{"formula": "C on S's site beside C on S's site in the same plane in free-standing monolayer 2H-MoS2", "xc": "HSE", "remark": "not checked against measurements", "E_bind for neutral defects (positive means attraction) [eV]": 0.04}